First-principles data

We ran r2SCAN meta-GGA on Y4P3 (space group R-3m) and found that its phonon-limited resistivity at 300 K along the best direction in r2SCAN, with any correction for spin-orbit coupling is 21.87 μΩ cm. When Bi2OS2 (space group P4/nmm) is calculated with HSE06+D3, the formation energy is -0.71 eV per atom. When LuNiSi2 (space group Cmcm) is calculated with r2SCAN meta-GGA, the volume is 15.4 Å³ per atom. When CaLaMnNbO6 (space group Pc) is calculated with r2SCAN meta-GGA, the largest atomic moment is 4.11 μB, the magnetisation is 0.00 T and the lead of parallel spins over the best other order is -12 meV per magnetic atom. When Ca5Bi3 (space group P63/mcm) is calculated with Meep, on r2SCAN, the wire-grid extinction ratio at 193 nm is 9.1 dB and the wire-grid transmittance at 193 nm is 24 %. When Mg2Al2Se4S (space group P-3m1) is calculated with r2SCAN+rVV10, the lattice thermal conductivity in r2SCAN with dispersion forces at 300 K in the best direction is 7.7 W/(m K). When the (111) surface of Mg2Pd2Ga (space group C2/c) is calculated with r2SCAN meta-GGA, the work function is 3.64 eV. We ran r2SCAN meta-GGA on the (110) Mn2Pd5Zn surface (space group Cmmm) and found that its surface energy is 1.72 J/m². When BaGa2As2 (space group P2/m) is calculated with r2SCANh, the calculated least direct gap is 0.65 eV, the density is 5.47 g/cm³ and the energy above competing phases is 23 meV/atom. In experiments on BaGa2As2 (phase not stated), the density is 5.53 g/cm³ (200 K, calculated from X-ray cell). We ran HSE06 hybrid DFT on GeAs2O5 (space group Pnma) and found that its calculated least direct gap is 3.40 eV and its calculated band gap with spin-orbit coupling is 2.86 eV. We ran r2SCAN+U on delafossite CuAlO2 (space group R-3m) and found that its formation energy is -2.38 eV per atom. When BiGa2S4 (space group P4/nnc) is calculated with derived from AMSET without the carriers' screening of phonons (r2SCAN's bands fitted to HSE06's, with spin-orbit coupling), and from the phonons' Boltzmann equation (r2SCAN), the peak figure of merit with electrons at 600 K for the lattice scaled from 300 K is 0.0298. We ran r2SCAN+rVV10 on In3AlN4 (space group Cm) and found that its shear modulus is 67 GPa and its Young's modulus is 176 GPa. We ran r2SCAN meta-GGA on CaMg2N2 (space group P-3m1) and found that its density is 2.96 g/cm³, its energy above competing phases is -48 meV/atom and its cohesive energy is 4.00 eV/atom. When Ruddlesden-Popper Ba2SnO4 (space group I4/mmm) is calculated with Boltzmann equation in r2SCAN, the share of the lattice thermal conductivity that is tunnelling between modes at 300 K by the Boltzmann equation in r2SCAN is 3.45 %, the ratio of the best direction's lattice thermal conductivity to the worst's at 300 K by the Boltzmann equation in r2SCAN is 1.33, the lattice thermal conductivity in its worst direction at 300 K by the Boltzmann equation in r2SCAN is 5.01 W/(m K), the mean width of the phonons, as a share of their frequency, in r2SCAN at 300 K is 2.3 % and the mean lattice thermal conductivity in r2SCAN at 300 K is 6.11 W/(m K). We ran r2SCAN, with independent particles on YHfN2 (space group R-3m) and found that its film's extinction coefficient k at 193 nm is 1.11, its film's refractive index n at 193 nm is 2.43 and its thickness for an optical density of 3 at 193 nm is 93 nm. We ran r2SCAN meta-GGA on Hf2Ti2C3 (space group R-3m) and found that its density is 8.90 g/cm³, its energy above competing phases is 77 meV/atom and its states at Fermi level is 0.49 per eV per atom. When Rb2SnO3 (space group Cmcm) is calculated with at 0 K, the Pockels tensor, the largest clamped Pockels coefficient r is 0.00 pm/V, the clamped n³r over the permittivity along the field in the best direction is 0.00 pm/V and the largest clamped n³r is 0.00 pm/V. When the (100) InAl7As8 surface (space group F-43m) is calculated with r2SCAN meta-GGA, the surface energy is 1.14 J/m². When Ba9In4 (space group I4/m) is calculated with r2SCAN meta-GGA, the formation energy is -0.40 eV per atom. When Pr2MgGe3 (space group Pnma) is calculated with r2SCAN, with independent particles, the film's extinction coefficient k at 193 nm is 2.26 and the film's refractive index n at 193 nm is 1.18. When corundum-type V2O3 (space group R-3c) is calculated with harmonic phonons in HSE06 (with PBEsol+U's Born charges), the root-mean-square displacement of V along one axis at 298 K by HSE06 is 0.057 Å and the mean frequency of V's vibrations by HSE06 is 291 cm⁻¹. We ran r2SCAN with the gap of HSE06, with independent particles on double perovskite Sr2ScTaO6 (space group P21/c) and found that its film's extinction coefficient k at 365 nm is 0.00 and its film's refractive index n at 365 nm is 2.12. We ran r2SCAN meta-GGA on Ti2In (space group P-3m1) and found that its formation energy is -0.22 eV per atom. We ran r2SCAN+rVV10 on CdGeO3 (space group C2/c) and found that its shear modulus is 41 GPa and its Young's modulus is 111 GPa. We ran r2SCAN meta-GGA on Th4CdGa3 (space group Imm2) and found that its calculated band gap is 0.00 eV. We ran HSEsol on Cs3Er5P6S24 (space group Cc) and found that its volume is 27.1 Å³ per atom. We ran r2SCANh on Cs3IO5 (space group P4/nmm) and found that its electronic permittivity is 2.83, its lowest optical vibration at Γ is -51 cm⁻¹ and its highest vibration at Γ, with the longitudinal shift is 828 cm⁻¹. When CuIn5S8 (space group F-43m) is calculated with r2SCAN meta-GGA, the lattice thermal conductivity along a at 300 K by the Boltzmann equation in r2SCAN is 3.49 W/(m K), the lattice thermal conductivity along b at 300 K by the Boltzmann equation in r2SCAN is 3.49 W/(m K), the lattice thermal conductivity along c at 300 K by the Boltzmann equation in r2SCAN is 3.49 W/(m K), the free path beyond which half of the heat is carried at 300 K by the Boltzmann equation in r2SCAN is 67.6 nm, the mean lattice thermal conductivity with one isotope of each element at 300 K by the Boltzmann equation in r2SCAN is 3.49 W/(m K) and the share of the heat-carrying phonons' scattering that is by four-phonon collisions at 300 K by the Boltzmann equation in r2SCAN is 10.1 %. We ran Slack's formula on r2SCAN's elastic constants on BaBS3 (space group P21/c) and found that its lattice thermal conductivity at 300 K by Slack's formula is 0.2 W/(m K). When Ba3Al3Si2 (space group P63/mmc) is calculated with r2SCAN, from the optical spectrum, the plasma energy of the free electrons is 2.33 eV. We ran r2SCAN+rVV10 on CuZn2GaS4 (space group I-42m) and found that its net magnetic moment is 0.00 μB per atom.